## NaTlCeCl₆ in P3̄1c
r2SCAN+rVV10 results
electron DOS effective mass: 41 m0
NC (300 K): 6.6e+21 cm⁻³
energy separation between the two lowest conduction bands: 0.00 eV
mh*: 1.1 m0
mdh*: 1.1 m0
effective density of states at the valence band edge at 300 K: 2.8e+19 cm⁻³